clean TiN(100) surface, N atom (in C9H17HfN2; bonded to 2 C and Hf, and to Ti of the surface; one of 2 alike) of the adsorbed product of the step HfCp(NMe2)3 → Hf(C5H5)(NMe2)2* + NMe2*, θ = 0.86 nm⁻² by r2SCAN ΔSCF on r2SCAN+rVV10 geometries (remark: not checked against measurements; the program warned about the relaxation's electronic state; the product may have lower forms) → initial-state part of the N 1s shift (relative to N bonded to 2 C and Hf in gaseous HfCp(NMe2)3, a mean over 3 such atoms, after adding the adsorbate-free surface's work function) 1.04 eV
Ru(0001), with a full layer of H in fcc hollows, N atom (in a molecule with no bond to the surface; bonded to 2 C and Si) of intact adsorbed SiMe3(NEt2), coverage 0.99 per nm² by r2SCAN ΔSCF on r2SCAN+rVV10 geometries (remark: not checked against measurements; at best metastable, as a reacted form is lower) → initial-state part of the N 1s shift (relative to N bonded to 2 C and Si in gaseous SiMe3(NEt2), after adding the adsorbate-free surface's work function) 0.78 eV